According to r²SCAN+U, Bi₂CuFeO₆ (R3) has a largest atomic moment of 3.78 μB and a magnetisation of 0.29 T.
According to HSE, K₃GaO₃ (C2/m) has a computed band gap of 4.3 eV.
At the r²SCAN level, the (100) face of ZrTiC (C2/m) shows a surface energy of 1.7 J/m².
According to HSE, Gd₄Mo₄O₁₁ (Pbam) has a computed band gap of 0.8 eV.